Calculated properties

According to HSE06 ΔSCF on r2SCAN+rVV10 geometries, a surface O atom (bonded to Si, and to Mo of the adsorbate; 0.3 Å below the adsorbate-free surface's top heavy atom) beside the adsorbed product of the step O-MoCl4* + AlMe3 → O-MoMeCl3* + AlMe2Cl (earlier: MoCl5 binds at O-H and loses Cl as HCl) on low-cristobalite SiO2 (101) facet terminated by single silanols at 4.9/nm² (θ = 0.61 nm⁻²) (remark: its lab check passed, but had no case like this; the product may have lower forms) has a core-level O 1s binding energy (from the vacuum level of the adsorbate-free surface, calibrated to one measured line) of 538.39 eV and a core-level O 1s binding-energy shift (relative to the substrate's own line) of 0.44 eV.